First-principles data

InGaZnO₄ quenched into the amorphous state at 3 K ps⁻¹, Ga atom (bonded to 4 O; 2.40 Å from the defect) at interstitial H (charge -1; as a hydroxyl; nearest metals Ga at 2.4 Å, In at 2.4 Å, Zn at 2.4 Å, In at 2.7 Å and Ga at 3.4 Å)
functional: LAK on r2SCAN geometries
remark: such values missed their lab check; a learned potential made the glass; metals trap two of the electrons, and in HSE06 such forms are almost never as stable as charge +1; includes a lasting rearrangement of the glass
quadrupole coupling C_Q of ⁷¹Ga: -24.2 MHz